Calculated properties

Crystal	Space group	Case	Method	Remark	Result
GaN	-	N-site As next to Ga-site In	HSE06	shallow levels aren't counted	highest stable charge state q$_{max}$ 1 e; most negative stable charge state 0 e
Bi$_{25}$GaO$_{39}$	P1, No. 1	Ga self-interstitial	r²SCAN with HSE06 band edges	further charges may be stable	zero-phonon line for hole capture in charge state +1 1.91 eV; relaxation energy E$_{rel}$ (hole capture, initial charge +1) 0.71 eV; avg. phonon energy (h⁺ capture at q = +1) 45 meV; ΔE$_{b}$ (classical, nonradiative hole capture, q = +1) 0.51 eV; photoluminescence peak energy for radiative recombination of a valence-band hole with the defect in charge state +1 1.20 eV; emission linewidth at 300 K for hole capture by the +1 charge state 0.50 eV